KTiO2 (potassium titanium oxide) (No. 166)
functional: GGA-PBE
net magnetic moment: 0.00 μB/atom

Ba5Pd4As4 (barium palladium arsenide) (No. 71)
functional: r²SCAN
formation energy: -1.07 eV/atom

SiO2: α-quartz with 1 O, 1 P and 3 H added, and 1 Si removed, in charge state +1, structure 6d3f1f
functional: PBEsol
energy from the start: -1.34 eV

Ti2ZnN MAX phase(10-12)
functional: r²SCAN
surface energy: 2.09 J/m2

LaLuS3 (lanthanum lutetium sulfide) (No. 62)
functional: r²SCAN
formation energy: -2.44 eV/atom

TlHf2Te4 (thallium hafnium telluride) (No. 12)
functional: r²SCAN+rVV10
net magnetic moment: 0.00 μB/atom

ThRu3B2 (P6/mmm), (11-21) surface
functional: GGA-PBE
surface energy: 1.97 J/m2

LaB2N3 (No. 191)
functional: HSE06+D3
computed band gap: 1.15 eV

Ag3PSe4 (No. 31)
functional: HSE
computed band gap: 1.41 eV

Sr2La3H13 (strontium lanthanum hydride) (No. 5)
functional: an optimally tuned hybrid (PBE-based)
tuned share of exact exchange at short range: 22.9 %
spread of the Wannier function that it's tuned on: 2.54 Å²

Na5O(OH)3 (No. 8)
functional: r²SCAN
net magnetic moment: 0.00 μB/atom

magnesium-doped CuScO2 with a dopant concentration of 10^20.2 cm⁻³, grown at 1100 °C with anion and copper shares of 0.7 and 0.5 respectively
functional: HSE06 with PBEsol spin-orbit and vibrational shifts
acceptor level: 0.256 eV